pristine RuAl (110) facet, surface Al atom (bonded to 6 Ru and 3 Al, and to 2 C and Co of the adsorbate; 0.2 Å below the adsorbate-free surface's top heavy atom) beside intact adsorbed dicobalt hexacarbonyl tert-butylacetylene, θ = 1.00 nm⁻² | r²SCAN+rVV10 (remark: at best metastable, as a reacted form is lower) | d(Al–Co_ads) 2.57 Å
gaseous IrF5 | r²SCAN-D4//PBE0-D3(BJ) | energy of the quintet relative to the triplet 2.6 kJ/mol | energy of the broken-symmetry singlet relative to the triplet 23.1 kJ/mol
unsupported ultrathin film of rutile-phase SnO$_2$ (P42/mnm) consisting of 6 cation planes parallel to (100), 2×1 slab model with a 30 Å² cross section, 2 NH$_3$ added to each of its two faces | one-shot HSE06 on r²SCAN+rVV10 orbitals and geometries (remark: not checked against measurements; sensitive to the arrangement of H; a one-shot gap may be too wide; the k-mesh can miss a band edge) | electron affinity measured from the bulk E$_C$ to the mean of the two surface vacuum levels 2.86 eV
amorphous HfO$_2$ with 6.7 OH/nm², reaction O-H* + Ru(tmm)(CO)3 → O-Ru(CO)3(tmm·H)* (Ru(tmm)(CO)3 = tricarbonyl(trimethylenemethane)ruthenium) at a full inhibitor layer of (dimethylamino)trimethylsilane (bound by SiMe3(NMe2) + H* → SiC3H9* + C2H7N; 2.5 per nm²), less one molecule per cell,, slab cell with a surface area of 1.19 nm² | r²SCAN+rVV10 (remark: one patch of a glass that a learned potential made) | TS bond length of the reacting H–C pair 1.23 Å | TS bond length of the reacting Ru–O pair 3.10 Å | TS bond length of the reacting O–H pair 1.54 Å | TS bond length of the reacting Ru–C pair 2.55 Å